Crystal; Symmetry; System; Method; Magnetic moment of Ga in the lowest-energy state [Bohr magnetons]; Relaxation volume Ω_rel of the lowest-energy state [Å^3]; d_min(Ga-Zr) in the lowest-energy configuration [Å]
Zr; P63/mmc; Ga migration by the vacancy mechanism, on Zr's site, paired with a vacancy of Zr; r2SCAN meta-GGA; 0; -20.9; 3.04